First-principles data

| crystal | space group | system | functional | maximum site-projected spin moment [μ_B] |
|---|---|---|---|---|
| Ag₂CoGeSe₄ | Pmn2₁ | spin-parallel state | HSE | 2.400 |